Simulation summary

At the rev-vdW-DF2 level, CF$_2$C(O)O_ads on iridium (111) shows a nearest surface Ir distance from adsorbate O of 2.11 Å, a nearest surface Ir distance from adsorbate C of 2.10 Å, an intramolecular O–C bond length of the adsorbed species of 1.29 Å, a C–C bond length in the adsorbate of 1.53 Å and an intramolecular C–F bond length of the adsorbed species of 1.36 Å.